Computed values

disordered RuO2/Ru(0001) with 3.8 OH nm⁻², a stand-in for ruthenium's native oxide, reaction BuPO3H2 → O2P(OH)Bu* + H* (by O-H scission; BuPO3H2 = butylphosphonic acid), simulation cell cross-section 1.57 nm² by r2SCAN+rVV10 (remark: a structure isn't fully relaxed; one patch of a glass that a learned potential made) → net Bader charge of the reacting Ru atom at the TS 1.25 e, net Bader charge of the reacting H atom at the TS 0.65 e
bare Ru(0001), reaction Ru(EtCp)2 → C14H17Ru* + H* (by C-H scission; Ru(EtCp)2 = bis(ethylcyclopentadienyl)ruthenium) at a full inhibitor layer of trimethylamine (bound by NMe3 → C3H8N* + ½ H2; 3.2 per nm²), less one molecule per cell,, 1.57 nm² cell by r2SCAN+rVV10 → net Bader charge of the reacting Ru atom at the TS 0.08 e, net Bader charge of the reacting C atom at the TS -0.24 e, net Bader charge of the reacting H atom at the TS -0.01 e
RuAl(110) with 9.0 F per nm² on its terrace, etch step *AlF + *F → AlF2(g) (the Al is an adatom, and takes F from the terrace), 1.00 nm^2 surface supercell by r2SCAN+rVV10 (remark: r2SCAN+rVV10's magnetism here may be an artefact) → Bader charge of the reacting Ru at the TS -1.33 e, Bader charge of the reacting F at the TS -0.87 e
Mo(110) (clean surface), reaction Ru(EtCp)(dmpd) → Ru(dmpd)* + EtCp* (Ru(EtCp)(dmpd) = (2,4-dimethylpentadienyl)(ethylcyclopentadienyl)ruthenium), simulation cell cross-section 1.12 nm² by r2SCAN+rVV10 → net Bader charge of the reacting Ru atom at the TS 0.23 e
Cu(111) (clean surface), reaction RuO4 → RuO3* + O* at a full inhibitor layer of 3-hexyne (bound by hexyne → C6H9* + ½ H2; 2.7 per nm²), simulation cell cross-section 1.48 nm² by r2SCAN+rVV10 (remark: the inhibitors move aside, over an unknown barrier) → net Bader charge of the reacting Ru atom at the TS 1.45 e, net Bader charge of the reacting O atom at the TS -1.06 e